{"formula": "Si₂H₆/Pt(111), clean surface", "case": "coverage 0.94 per nm², reacted: split into 2 × SiH (on Pt) and 4 × H (on Pt), 4 Si-H and 1 Si-Si bonds opened", "xc": "r²SCAN+rVV10", "remark": "some Bader basins are ill defined", "net Bader charge on the adsorbate's original atoms [e]": 3.06}
{"formula": "gaseous ZnMe2(NMe3)", "case": "name: dimethyl(trimethylamine)zinc", "xc": "ωB97X-D3(BJ)", "Hirshfeld charge on the Zn atom [e]": 0.41, "Hirshfeld charge on each methyl ligand [e]": -0.29, "Hirshfeld charge on the trimethylamine ligand [e]": 0.17}
{"formula": "zinc oxide", "case": "In_Zn–V_Zn complex, charge 0, spin 1/2, about C1 symmetry, nucleus: Zn with 4 O at 1.93 to 2.00 Å, 2.0 Å from the atom with the most spin", "xc": "HSE06", "quadrupole coupling eQVzz/h of ⁶⁷Zn [MHz]": 17.4, "field-gradient asymmetry η": 0.46, "net spin on the atom (in its Voronoi cell) [electrons]": 0.005, "net s spin on the atom (in its PAW sphere) [electrons]": -0.005, "net p spin on the atom (in its PAW sphere) [electrons]": -0.006, "net d spin on the atom (in its PAW sphere) [electrons]": 0.015}
{"formula": "O atom adsorbed on bare RuO₂(110)", "case": "adsorbate loading of 0.85 per nm²", "xc": "rev-vdW-DF2", "remark": "the same calculation in r2SCAN+rVV10 missed its lab check; may include a change of the slab's magnetic state", "adsorption energy (negative if bound) [eV]": -4.28, "adsorption energy (against half a free O2 molecule) [eV]": -1.19}
{"formula": "germanium", "case": "Fᵢ–Oᵢ complex, at the measured lattice, charge -1, atom: F with 4 Ge at 2.13 to 2.72 Å and 1 O at 2.63 Å, part of the defect", "xc": "r²SCAN ΔSCF", "remark": "such values missed their lab check, which had only other elements; one k-point can split like atoms by about 0.3 eV", "core-level F 1s binding-energy shift (relative to interstitial F at charge -1) [eV]": 0.33, "initial-state part of the F 1s shift (relative to interstitial F at charge -1) [eV]": 0.20, "final-state (screening) part of the F 1s shift (relative to interstitial F at charge -1) [eV]": 0.13}
{"formula": "InGaZnO₄ (amorphous)", "case": "O atom (bonded to 2 Ga and 2 Zn; to 1 Ga and 2 Zn without the defect; 3.00 Å from the defect) at interstitial H (charge -1; as a hydroxyl; nearest metals Zn at 2.3 Å, Ga at 2.5 Å, Zn at 2.8 Å, Ga at 2.9 Å and Ga at 3.2 Å)", "xc": "HSE06 on r²SCAN geometries", "remark": "such values missed their lab check; a learned potential made the glass; it may ionize in a larger cell; metals trap two of the electrons, and in HSE06 such forms are almost never as stable as charge +1; includes a lasting rearrangement of the glass", "quadrupole coupling C_Q of ¹⁷O [MHz]": -2.15}
{"formula": "HZO", "sg": "Pc, No. 7", "case": "S_O, polar orthorhombic phase, Hf and Zr in alternate (001) planes, charge +2, on the O site with 2 Hf at 2.04 to 2.13 Å and 1 Zr at 2.17 Å, atom: O with 1 S at 1.70 Å, 1 Hf at 2.09 Å and 1 Zr at 2.23 Å, 1.7 Å from the defect", "xc": "HSE06 ΔSCF on r²SCAN geometries", "remark": "such values missed their lab check", "core-level O 1s binding-energy shift (relative to the same site in the perfect crystal) [eV]": 2.54, "core-level O 1s binding-energy shift (relative to the mean over O's sites in the perfect crystal) [eV]": 2.30}
{"formula": "niccolite (nickel arsenide)", "case": "monocrystalline with (0001) top facet, current flow along [112̄0], zero surface specularity", "xc": "r²SCAN + a Boltzmann size-effect model", "remark": "not checked against measurements; its bulk resistivity comes from a calculation that missed its lab check; the lattice has imaginary phonons at 295 K in one or more functionals", "square-wire resistivity at 295 K (5 nm wide) [μΩ cm]": 35.6, "square-wire resistivity at 295 K (10 nm wide) [μΩ cm]": 24.9, "square-wire resistivity at 295 K (20 nm wide) [μΩ cm]": 19.7}